DFT results

compound & symmetry & case & method & result \\
\hline
EuMgZn & No. 189 & - & r2SCAN & V$_{zz}$(Eu) 3.34 ×10²¹ V/m²; η$_Q$(Eu) 0.62; magnitude of the Eu quadrupole coupling constant 72.9 MHz; highest-frequency Eu NQR line 20.5 MHz; V$_{zz}$(Mg) -0.30 ×10²¹ V/m²; η$_Q$(Mg) 0.73 \\
CrZn2Al & P4/mmm & - & r2SCAN & average net Bader charge per Cr atom 0.35 e; average net Bader charge per Zn atom -0.55 e; average net Bader charge per Al atom 0.74 e \\
Li$_3$MnSe$_6$Ti$_2$ & No. 2 & - & r2SCAN & electron effective mass along an axis tilted 12 degrees from [1$\bar{1}$0] 0.86 m_0; electron effective mass along an axis tilted 16 degrees from [11$\bar{1}$] 1.9 m_0; electron effective mass along an axis tilted 12 degrees from [011] 6.9 m_0 \\
AgNTi$_3$ & No. 221 & - & r2SCAN & interband ε$_2$ at 3 eV 15; interband ε$_2$ at 5 eV 4.8 \\
Am$_2$BrF$_4$ & No. 166 & - & r2SCAN & DOS at the Fermi level (SOC included) 1.19 per eV per atom \\
Ba9Nb2(N3)N9 & P-1 & - & r2SCAN & electron density-of-states effective mass 6.6 m_0; CB effective density of states at 300 K 4.3e+20 cm^-3; energy offset of the second conduction band from the first 0.01 eV; valence-band hole effective mass 13 m_0; density-of-states mass m$_d$* for holes 9.1 m_0; valence band effective density of states N$_v$ at 300 K 6.8e+20 cm^-3 \\
Ac$_4$F$_2$O$_2$Se$_3$ & No. 164 & - & r2SCAN & convex hull distance ΔE$_{hull}$ 8 meV atom⁻¹; energy of cohesion 6.04 eV/atom; ρ 7.88 g cm⁻³; E$_{form}$ (SOC) -3.383 eV/atom \\
ScHf2Ir4Zn & R-3m & - & r2SCAN & occupation n_3d per Sc atom 1.9; E$_F$-referenced center of mass of the occupied Sc 3d partial DOS -3.60 eV; occupation n_5d per Hf atom 3.0; E$_F$-referenced center of mass of the occupied Hf 5d partial DOS -3.81 eV; occupation n_5d per Ir atom 8.1; E$_F$-referenced center of mass of the occupied Ir 5d partial DOS -3.54 eV \\
URuH₅ & Immm & - & r2SCAN & magnitude of the spin contribution to the uranium magnetic moment in the presence of SOC 1.91 μ_B \\
InSn$_5$Y$_8$ & No. 82 & 119Sn Mössbauer spectroscopy & r2SCAN & site-averaged isomer shift δ$_{IS}$ (CaSnO$_3$ or SnO$_2$ reference) 1.83 mm/s \\
In2V2O7 & Cm & - & r²SCAN+U & onset of opposite-spin states below the top of the valence band 2.43 eV; CBM offset between the two spin channels 0.90 eV \\
PdSe$_2$Ti & No. 12 & - & r²SCAN+rVV10 & V$_{zz}$(Ti) 2.53 ×10²¹ V/m²; η$_Q$(Ti) 0.18; magnitude of the Ti quadrupole coupling constant 15.1 MHz; highest-frequency Ti NQR line 3.23 MHz \\
Ag$_3$AuSc$_4$ & No. 123 & - & r2SCAN & cell volume per atom 19.8 Å^3/atom \\
CeFrS$_2$ & No. 166 & - & r²SCAN+rVV10 & local magnetic moment on Ce 0.99 μ_B \\
NaO$_5$TiV & No. 15 & - & HSE06 & calculated minimum direct band gap 3.85 eV; calculated energy gap including spin-orbit interaction 3.85 eV \\
Br$_4$IRb$_5$ & No. 71 & - & r²SCAN+rVV10 shifted to the HSE06 gap & long-wavelength limit of the optical refractive index n$_∞$ 1.63; optical permittivity ε$_{opt}$ 2.64; refractive index at 589 nm 1.65; optical birefringence (λ → ∞) 0.001; birefringence Δn at 589 nm 0.002; Abbe number V$_d$ 35 \\